{"formula": "a-SiO2 functionalized with OH at 4.1 groups/nm²", "case": "Si atom (in Cl5Si2; bonded to 2 Cl and Si, and to O of the surface) of the adsorbed product of the step O-H* + Si2Cl6 → O-Si(SiCl3)Cl2* + HCl (SiCl3 = trichlorosilyl), adsorbed at an areal density of 0.69/nm²", "xc": "HSE06 ΔSCF on r2SCAN+rVV10 geometries", "remark": "not checked against measurements; one small patch, and a learned potential made the glass; the surface is metastable, as it has a lower form; the product may have lower forms", "Si 2p3/2 binding energy shift relative to Si bonded to 3 Cl and Si in gas-phase Si2Cl6 [eV]": -0.62}
{"formula": "amorphous Si3N4 with NH2 and NH surface densities of 4.3 and 4.3 nm⁻², respectively", "case": "Si atom (in C3H9Si; bonded to 3 C, and to N of the surface) of reacted SiHMe3 (split into C3H9Si (on N) and H (on Si)), adsorbed at an areal density of 0.86/nm²", "xc": "PBEsol ΔSCF on r2SCAN+rVV10 geometries", "remark": "not checked against measurements; one small patch, and a learned potential made the glass; the surface is metastable, as it has a lower form; other products may be lower", "core-level Si 2p3/2 binding-energy shift (relative to Si bonded to H and 3 C in gaseous SiHMe3) [eV]": -1.30}